Computed values

According to DFT (r2SCAN), Ti2CuSi (space group Cmcm) has a net moment of 0.00 μB/atom.